orthorhombic SbSeZn [Pmn2_1] by PBEsol => polycrystalline longitudinal elastic wave velocity vl 3.590 km s⁻¹, isotropic aggregate VS 1.663 km s⁻¹, Debye temperature from elastic constants 197.4 K